{"formula": "amorphous HfO2 with 6.7 OH per nm²", "case": "reaction O-H* + Hf(MeCp)2Me2 → O-Hf(MeCp)2Me* + CH4 (Hf(MeCp)2Me2 = dimethylbis(methylcyclopentadienyl)hafnium) at a full inhibitor layer of acetylacetone (enol) (bound by Hacac + OH* → C5H7O2* + H2O; 3.3 per nm²), less one molecule per cell,, 1.19 nm² cell, gas at 10 Pa", "xc": "transition-state theory on ωB97M-V//r2SCAN+rVV10", "remark": "not checked against measurements; a surface atom is drawn up, over an unknown barrier; one patch of a glass that a learned potential made; with estimated vibrations", "Arrhenius activation energy of desorption of the gaseous product (250 °C) [eV]": 0.04, "log10 of the rate constant of desorption of the gaseous product in s⁻¹ (250 °C)": 12.6}